Calculated properties

Within r2SCAN+rVV10, Li11Cd7Sn2As8 (space group P-4m2, #115) is found to have a volume of 20.3 Å³/atom.

Within r2SCAN meta-GGA, Zr3Fe8Cd (space group R3m) is found to have a volume of 14.7 Å³/atom.